Computed values

Task: estimate the r²SCAN result for Ni2CaP2 in I4/mmm, No. 139.
Answer: phonon-limited resistivity at 300 K along the best direction in r2SCAN 9.62 μΩ cm, ratio of the highest to the lowest resistivity by direction in r2SCAN 1.91, phonon-limited resistivity at 77 K by Ziman's formula 1.79 μΩ cm, rise of the phonon-limited resistivity with temperature at 300 K in r2SCAN 0.38 % per K, Drude lifetime of the electrons at 300 K in r2SCAN 15.7 fs and plasma energy in r2SCAN 4.70 eV